At the PBEsol level, the point defect Cl$_\text{O}$ (next to 1 Zr) in PZT 50/50 [P4mm] (substituted fraction x = 1/18) shows an energy of substitution of 3.20 eV.